Calculated properties

With DFT (PBEsol), we obtain for In<sub>2</sub>Al<sub>3</sub>P<sub>2</sub>Sb<sub>3</sub> (No. 160) (lattice fixed to that of In<sub>2</sub>Al<sub>3</sub>As<sub>2</sub>Sb<sub>3</sub>) a lowest optical phonon at the zone centre (negative if imaginary) of 32.49 cm⁻¹.
Calculations on Cs2Li3H5 (C2/m) with DFT (PBEsol) yield a lowest optical phonon at the zone centre (negative if imaginary) of 45.73 cm⁻¹, a mean electronic relative permittivity of 3.652 and a long-wavelength refractive index (mean over directions) of 1.911.
With r2SCAN meta-GGA, we obtain for Ba<sub>2</sub>Pd<sub>3</sub>Ga (No. 25) a lowest optical phonon at the zone centre (negative if imaginary) of 50.36 cm⁻¹.
Calculations on skippenite (Bi<sub>2</sub>Se<sub>2</sub>Te) (No. 166) with PET-OMat-S+D3(BJ) (machine-learned potential) yield a lowest optical phonon at the zone centre (negative if imaginary) of 46.24 cm⁻¹.
Calculations on ScNi<sub>4</sub>Pb (No. 65) (lattice fixed to that of ScNi<sub>4</sub>Ga) with HSE03 yield a lowest optical phonon at the zone centre (negative if imaginary) of -80.00 cm⁻¹.
Calculations on Zr<sub>2</sub>Sn (No. 140) with PET-MAD-S 1.6 (machine-learned potential) yield a lowest optical phonon at the zone centre (negative if imaginary) of 48.67 cm⁻¹.
Calculations on Sr4Sc4In3Ga (I4mm) (+1% uniaxial strain along [110]) with r2SCAN meta-GGA yield a lowest optical phonon at the zone centre (negative if imaginary) of 59.78 cm⁻¹.
With MACE-MPA-0+D3(BJ) (machine-learned potential), we obtain for Mg<sub>6</sub>SeTe<sub>5</sub> (No. 146) a lowest optical phonon at the zone centre (negative if imaginary) of 34.39 cm⁻¹.